Simulation summary

| Compound | Functional | Remark | Energy barrier for adatom hops across the upper terrace [eV] | E_d for hopping along the lower side of the step edge [eV] | Hopping barrier for interlayer transport down the step, measured from the upper-edge site [eV] | Step-edge (Ehrlich–Schwoebel) barrier for interlayer hopping, descent saddle minus terrace saddle [eV] | Downhill exchange barrier at the step, from the upper edge [eV] | Ehrlich-Schwoebel (ES) barrier, exchange mechanism, as descent saddle minus terrace saddle [eV] |
|---|---|---|---|---|---|---|---|---|
| single Ir atom adsorbed at a close-packed step of Au(100) | RPBE | the same calculation in r2SCAN+rVV10 missed its lab check on barriers; the adatom is metastable, as it's lower once it enters or rearranges the surface; it may sink or react before it hops; functionals disagree on its spin | 1.327 | 0.541 | 1.455 | 0.061 | 0.113 | -1.281 |